Calculated properties

We ran r2SCAN meta-GGA on O7 Pr2 Sc2 Sr1 [#139] and found that its energy separation between the two highest valence bands is 0.00 eV.

When C11H15N3O6S [#4] is calculated with r2SCAN+rVV10, the energy separation between the two highest valence bands is 0.00 eV.

When Ag3 Bi1 F6 [#14] is calculated with r2SCAN meta-GGA, the energy separation between the two highest valence bands is 0.00 eV.

When Ba1 In6 O12 Sr2 [#174] is calculated with r2SCAN meta-GGA, the energy separation between the two highest valence bands is 0.00 eV.